crystal, space group, case, experiment, theory, calculated band gap [eV]
BiOF, No. 166, -, BiOF (P4/nmm): band gap 3.4 eV, PBEsol+U, 2.94
CsAgCdO2, No. 12, -, -, WC, 0.83
Hg5ZnSe2Te4, P3m1, -, -, hybrid DFT (HSE06), 0.00
B2NP, R3m, +1.5% biaxial strain in the (10-10) plane, -, GFN1-xTB (tight binding), 0.98
AgCuZn2, No. 139, -, -, hybrid DFT (HSE06), 0.00
Ga2AsN, P-4m2, -, -, hybrid DFT (HSE06), 0.00
Cd4Zn2SeS3Te2, No. 5, (001) plane strained biaxially by -4.5%, -, AM05, 0.61
Pt5In, No. 189, (0001) plane strained biaxially by +1.6%, -, r²SCAN+SOC, 0.00
Cs4TlICl4, No. 87, -, -, hybrid DFT (HSE06), 4.39
L12 Au3Cu, -, -1.5% strain applied along the [111] axis, "unstrained Au3Cu (ordered L1_2, Pm-3m): band gap 0 eV (metallic, no gap)", LDA (VWN), 0.00
CsInTe2, No. 5, -, CsInTe2 (I4/mcm): band gap 2.16 eV, SOGGA, 1.48
Zr5Ga, No. 123, -, -, DFT (r2SCAN), 0.00
GeS2, No. 72, -, "GeS2 (amorphous): optical gap 3.07 eV (298 K, Tauc gap)", DFT (LDA), 1.69
BaZrO3, No. 140, (001) plane strained biaxially by -1.5%, "unstrained BaZrO3 (cubic perovskite, Pm-3m): band gap 5.33 eV", hybrid DFT (HSE06), 4.89
FeN2, Pnnm, on the lattice of RuN2, -, hybrid DFT (HSE06), 0.00
GaAlB3N5, No. 160, (0001) plane strained biaxially by -0.75%, -, HSEsol, 3.38